First-principles data

Zr at an Ru site in a-Ru$_{50}$Ti$_{50}$, mean value over the sites sampled; r2SCAN (remark: this method missed its lab check; a learned potential made the glass; only 1 site gave a value; sites were chosen for an easy hop of the host's atom); ΔQ relative to Ru self-diffusion (ΔE$_m$ − E$_b$, vacancy mechanism, E$_b$ > 0 for attraction): -0.44 eV
gaseous Ir(chd), name: (1,3-cyclohexadiene)iridium; binary-encounter-Bethe (BEB) theory on G0W0 levels//ωB97X-D3(BJ) (remark: not checked against measurements); 50 eV total electron ionisation (EI) cross-section: 23.8 Å²; 70 eV total electron ionisation (EI) cross-section: 24.5 Å²; 100 eV total electron ionisation (EI) cross-section: 23.5 Å²; 200 eV total electron ionisation (EI) cross-section: 18.3 Å²; 500 eV total electron ionisation (EI) cross-section: 10.6 Å²; 1000 eV total electron ionisation (EI) cross-section: 6.42 Å²
hydroxylated wurtzite ZnO(0001), with 5.6 bridging OH per nm², adsorbed product of the step O-ZnEt* + N2O → O-Zn(OEt)* + N2 (earlier: ZnEt2 binds at O-H and loses Et as C2H6), coverage 0.92 per nm²; r2SCAN on r2SCAN+rVV10 geometries (remark: the slab has an unscreened polarization field; the product may have lower forms); vacuum-level shift upon adsorption (vs. the adsorbate-free surface): 1.20 eV
TiN(111)/t-ZrO$_2$(100)/TiN(111) capacitor (P42/nmc film, N-terminated electrodes) under short-circuit boundary conditions, 8-cation-plane film at the polar phase's lattice, pseudocubic indices, 4-fold axis in-plane ∥ the polar phase's long axis, rock-salt TiN strained to fit the film, abrupt single-domain; r2SCAN+rVV10 (remark: the same calculation in HSE06 missed its lab check; an electrode reconstructed); Schottky barrier for electrons, averaged over the two electrodes: 1.78 eV; p-type SBH (average of both contacts): 2.84 eV
Cu interface diffusion at the Rh(111) ∥ β-Si$_3$N$_4$(0001) CSL interface, 25:3 lattice match, 30° rotation, strains of 2% and 2% in Si$_3$N$_4$; RPBE (remark: the same calculation in r2SCAN missed its lab check; an idealized interface); Cu–V pair migration energy along [-101] (Rh sites): 1.82 eV; Cu–V pair migration energy along [1-21] (Rh sites): 1.82 eV; copper interstitial or interstitialcy migration barrier in the [-101] direction: 1.99 eV; copper interstitial or interstitialcy migration barrier in the [1-21] direction: 1.99 eV
amorphous In-Ga-Zn-O (In:Ga:Zn = 1:3:2), O atom (bonded to 2 Ga and 1 Zn; 4.00 Å from the defect) at interstitial H (charge +1; as a hydroxyl; nearest metals Ga at 2.3 Å, Ga at 2.4 Å, Zn at 2.5 Å, Zn at 2.9 Å and Ga at 3.1 Å); r2SCAN (remark: not checked against measurements; a learned potential made the glass; includes a lasting rearrangement of the glass; without the cell's charged background, about 0.2 eV higher per unit of positive charge; with the core hole its sign may differ); O 1s XPS binding energy shift (initial-state approximation) referenced to the mean of all O sites in the defect-free film: 0.27 eV; O 1s BE shift (initial state only, same atom, defective minus pristine): 0.04 eV
Pd/o-ZrO$_2$/Pd stack in short circuit ((001)-oriented Pca2_1 film, (111)-oriented metal), 8 cation layers thick, fcc Pd strained to match the film, abrupt interfaces, single domain, polarization referenced to cubic fluorite; LDA on r2SCAN+rVV10 geometries (remark: not checked against measurements; the electrode is strained by up to 5.9%); out-of-plane internal field E$_{int}$ in the film (positive if parallel to the polarization): 3.7 MV/cm
amorphous In-Ga mixed oxide with a molar In-to-Ga ratio of 2:1, 12 O atoms (those within 4 Å of the defect) at interstitial H (charge -1; as H on metal; nearest metals Ga at 1.6 Å, In at 2.3 Å, In at 2.9 Å, In at 3.5 Å and In at 3.6 Å); r2SCAN (remark: not checked against measurements; a learned potential made the glass; usually not the lowest form at this charge; includes a lasting rearrangement of the glass; without the cell's charged background, about 0.2 eV higher per unit of positive charge); initial-state ⟨E$_B$(defect) − E$_B$(no defect)⟩ for the O 1s level of the same atoms: -0.06 eV